First-principles data

| formula | symmetry | system | functional | remark | result |
|---|---|---|---|---|---|
| quartz (silicon(IV) oxide) | P3221 | S–vacancy defect pair (SO–VSi), most stable configuration of each charge state | r²SCAN | depends on the cell's size; not checked against measurements | d(E_T − E_V)/dp, +2/0 level -27 meV/GPa; pressure dependence of the (+2/0) level depth below E_C, d(E_C − E_T)/dP 120 meV/GPa |
| Al(CH3)2Cl(ad) → Al(CH3)2(ad) + Cl(ad) on Al/Co-terminated CoAl(110) precovered with 14.3 × 10¹⁴ Al atoms/cm² | - | surface cell area 0.91 nm² | rev-vdW-DF2 | further bonds break past the saddle | breaking Al-Cl bond distance at the TS 3.00 Å; imaginary frequency of the transition state (magnitude, rigid slab) 46 cm-1; net Bader charge on the adsorbate in the activated complex -0.94 e; ZPVE correction to the forward barrier height -0.02 eV |